First-principles data

crystal  symmetry  functional  remark  enthalpy of mixing ΔH_mix from the P-6m2 end members Sr2Ag2PAs and Ba2Ag2PAs [meV/atom]
BaSr3Ag4P2As2  Cm  HSE  doubtful: it includes the strain energy of another functional's geometry  4.120